Simulation summary

formula; space group; case; method; remark; result
Mo5Ag; P2/m; (100) surface, 5.3 Å film; DFT-r2SCAN; -; surface energy 2.7 J/m2
ULiN₂; I4₁/amd; oxygen-for-nitrogen substitution (O_N), 1 in 16; DFT-PBEsol; -; "density of states within about 0.4 eV of the Fermi level 0.957 states/eV per atom; spin polarisation near the Fermi level 69.42 %; net spin moment of the cell 9 μB; largest spin moment on one atom 0.956 μB"
AlGa₂Ir₃(110); P4/mmm; 8.5 Å film; DFT-r2SCAN; -; work function 5.1 eV
Mo₂WTaN₄; C2; -; mBEEF; -; density of states within about 0.4 eV of the Fermi level 0.503 states/eV per atom
perovskite ScYO₃; -; rhenium-for-scandium substitution (Re_Sc), 1 in 8; DD-RSH-CAM; -; "calculated gap between filled and empty levels 3.081 eV; net spin moment of the cell 2 μB; largest spin moment on one atom 1.275 μB"
SnLiRbF₆; P312; -; SOGGA; -; mean electron mass 0.75 m_e
NaAcTe2; R-3m; neutral Ac interstitial, 28-atom cell; DFT-r2SCAN; -; largest shift of a host atom 3.095 Å
Pt₄Rh₄Ru; -; (100) film, about 8 Å thick (on the ordered crystal's own axes); DFT-HSE06; -; work function 4.5 eV
Sn₂Ge₄SeTe₅; Pm; neutral tin on the germanium site (Sn_Ge) (next to 1 Se and 5 Te), 24-atom cell, from the pure elements; DFT-HSE06; doubtful: it includes the strain energy of another functional's geometry; defect formation energy -0.4 eV
In₇N₃P₃As; Cm; -; DFT-r2SCAN; -; density of states within about 0.4 eV of the Fermi level 0.038 states/eV per atom
Ti₃HfN₄; Pmmm; -; DFT-PBEsol; -; calculated band gap 0.0 eV
AcOBr; P4/nmm; Se substituting for Br, 25% Se; DD-r2SCANH; -; "calculated widest gap near the Fermi level 3.277 eV; calculated gap between filled and empty levels 2.020 eV; net spin moment of the cell 1 μB; largest spin moment on one atom 0.706 μB"
VO; P4/nmm; -; WC; -; "density of states within about 0.2 eV of the Fermi level 0.759 states/eV per atom; mean Fermi velocity 3.385 10⁵ m/s"
Pb₄SSeTe₂; R3̄m; arsenic-for-selenium substitution (As_Se), 1 in 4; r2SCAN+rVV10; -; "calculated widest gap near the Fermi level 0.500 eV; calculated gap between filled and empty levels 0.000 eV"
CuAuK₄As₂; C2/m; -; DFT-PBEsol; -; "hole mass (harmonic mean over directions) 1.651 m_e; shear modulus (Hill average) 11.57 GPa; Young's modulus (Hill average) 29.83 GPa; Poisson's ratio (Hill average) 0.289; longitudinal speed of sound in a polycrystal 3.034 km/s; transverse speed of sound in a polycrystal 1.652 km/s"
Al₂Sc₂La(100); P4/mbm; 17.0 Å film; r2SCAN+D3(BJ)-ATM+SOC; doubtful: it includes the strain energy of another functional's geometry; surface energy 1.6 J/m2
AuPd₆Pt; P4/mmm; nickel-for-platinum substitution (Ni_Pt), 1 in 4; HSEsol; -; "density of states within about 0.4 eV of the Fermi level 0.569 states/eV per atom; spin polarisation near the Fermi level -58.39 %; net spin moment of the cell 11.87 μB; largest spin moment on one atom 1.471 μB"
PdPtCa₂; Fm3̄m; -; r2SCAN+SOC; -; "density of states within about 0.2 eV of the Fermi level 0.231 states/eV per atom; mean Fermi velocity 4.989 10⁵ m/s"
Sc2BiSe; R3m; neutral Se vacancy, 28-atom cell, from the pure elements; DFT-r2SCAN; -; defect formation energy 4.6 eV
LaScBi2O6; R3; Cd substituting for Bi (site 2 of 2), 1 in 6; SCAN+rVV10; doubtful: it includes the strain energy of another functional's geometry; substitution energy 0.7 eV
InY₃S(100); Cmcm; 7.8 Å film; DFT-r2SCAN; -; "mean distance to the nearest neighbour 2.754 Å; distance between the film's outermost nuclei 6.191 Å; shortest distance between two atoms 2.644 Å"
SnCaBr₄; C2/m; neutral interstitial oxygen (Oᵢ), 36-atom cell; DFT-r2SCAN; -; "calculated widest gap near the Fermi level 2.008 eV; calculated gap between filled and empty levels 2.008 eV"
AgPdLaMg(112̄0); R3m; 4.6 Å film; r2SCAN+rVV10; -; density of states within about 0.2 eV of the Fermi level 0.456 states/eV per atom
ZnBaSi; P6₃/mmc; -; optB88-vdW; -; density of states within about 0.4 eV of the Fermi level 0.384 states/eV per atom